A neutral missing Mn atom in tetragonal H5MnRb3 [I4/mcm, no. 140] (36-atom supercell) was studied in HLE17 (remark: not the ground state; doubtful: the run may have ended in a false, metastable or unconverged electronic or spin state), where its net spin moment of the cell equals 3 μB and its largest spin moment on one atom equals 4.443 μB.

A Sn substitutional on Sb (site 1 of 4) in monoclinic Al3As4Ga5Sb4 [Cm, no. 8] (1/8 substitution) was studied in MS0 (remark: doubtful: the moment doesn't fit the electron count, so bands are partly filled on this k-mesh), where its net spin moment of the cell equals 0.556 μB and its largest spin moment on one atom equals 0.107 μB.

A Bi substitutional on Te (next to 2 Cd and 2 Zn) in orthorhombic CdSe2Te2Zn3 [Amm2, no. 38] (1/8 substitution) was studied in r²SCAN, where its net spin moment of the cell equals 1 μB and its largest spin moment on one atom equals 0.235 μB.

Within PBEsol+SOC, a neutral missing Nb atom in monoclinic LaNbO4 [P2/c, no. 13] (24-atom supercell) is found to have a net spin moment of the cell of 4.985 μB, a largest spin moment on one atom of 0.710 μB and a largest orbital moment on one atom, in size of 0.003 μB.

Within r²SCAN, a neutral Sc vacancy in Sc4CdZnO8 [F-43m] (28-atom cell) is found to have a net spin moment of the cell of 3 μB and a largest spin moment on one atom of 0.552 μB.

A neutral Li vacancy in LiCa2ReO6 [C2/m] (40-atom cell) was studied in MVS, where its net spin moment of the cell equals 0.979 μB and its largest spin moment on one atom equals 0.062 μB.

Neutral Cu in an interstitial position in rhombohedral BiLiO6Sc2 [R3, no. 146] (40-atom supercell) was studied in PBEsol, where its net spin moment of the cell equals 1 μB and its largest spin moment on one atom equals 0.558 μB.

Within r²SCAN, a Co substitutional on Cu in chalcopyrite CuGaTe2 (1/8 substitution) is found to have a net spin moment of the cell of 2 μB and a largest spin moment on one atom of 1.862 μB.